First-principles data

Calculations on the reaction O-SiHMe(OEt)* + O3 → O-SiH(OEt)(OOOMe)* (oxidant's insertion; following O-H* + SiHMe(OEt)2 → O-SiHMe(OEt)* + EtOH; the grafted Si is bonded to one O of the surface) on α-cristobalite SiO2(101) with 4.9 single Si-OH groups per nm² (slab model with a 1.63 nm² lateral cell) with transition-state theory on rev-vdW-DF2//r2SCAN+rVV10 (remark: not checked against measurements; a lower path may exist; one determinant describes ozone poorly) yield a log10 of the rate of crossing the barrier in s⁻¹ (from the gas at 1 Torr, per free site, 100 °C) of -6.9, a log10 of the rate of crossing the barrier in s⁻¹ (from the gas at 1 Torr, per free site, 200 °C) of -5.0, a log10 of the rate of crossing the barrier in s⁻¹ (from the gas at 1 Torr, per free site, 300 °C) of -3.8, a log10 of the rate of crossing the barrier in s⁻¹ (from the gas at 1 Torr, per free site, 400 °C) of -2.9, a log10 of the rate constant of crossing the barrier in s⁻¹ (from the adsorbed state, 100 °C) of 0.6 and a log10 of the rate constant of crossing the barrier in s⁻¹ (from the adsorbed state, 200 °C) of 2.9.

Calculations on the etch step (*Ge)2(*GeH)Ge(OH) + H2O(g) → (*Ge)(*GeH)Ge(OH)2 + *GeH (H2O breaking the Ge-Ge back bond) on germanium (100)-(2×1) surface whose dimers each carry one OH and one H, with OH always on the same side of the row (reacting Ge with initial Ge–O 1.80 Å and Ge–Ge 2.44, 2.45, 2.52 Å, 2.45 Å bond cleaved, 1.28 nm² supercell) with transition-state theory on HSE06-D3(BJ)//r2SCAN+rVV10 with a ωB97M-V cluster correction (remark: r2SCAN+rVV10 missed its lab check on barriers) yield a log10 of the rate of crossing the barrier in s⁻¹ (from the gas at 1 Torr, per free site, 25 °C) of -16.5, a log10 of the rate of crossing the barrier in s⁻¹ (from the gas at 1 Torr, per free site, 250 °C) of -8.5, a log10 of the rate of crossing the barrier in s⁻¹ (from the gas at 1 Torr, per free site, 600 °C) of -4.1, a log10 of the rate constant of crossing the barrier in s⁻¹ (from the adsorbed state, 25 °C) of -16.2, a log10 of the rate constant of crossing the barrier in s⁻¹ (from the adsorbed state, 250 °C) of -4.0 and a log10 of the rate constant of crossing the barrier in s⁻¹ (from the adsorbed state, 600 °C) of 2.5.

With transition-state theory on RPBE//r2SCAN+rVV10, we obtain for the etch step (*Si)2(*SiF)SiF + NF3(g) → (*Si)(*SiF)SiF2 + *Si(NF2) (NF3 breaking the Si-Si back bond) on Si(100)-(2×1):F with one F per dimer atom (simulation box with 1.18 nm² in-plane area) (remark: r2SCAN+rVV10 missed its lab check on barriers; a lower path may exist; other bonds change too) a log10 of the rate of crossing the barrier in s⁻¹ (from the gas at 1 Torr, per free site, 25 °C) of -11.2, a log10 of the rate of crossing the barrier in s⁻¹ (from the gas at 1 Torr, per free site, 250 °C) of -5.3 and a log10 of the rate of crossing the barrier in s⁻¹ (from the gas at 1 Torr, per free site, 600 °C) of -2.0.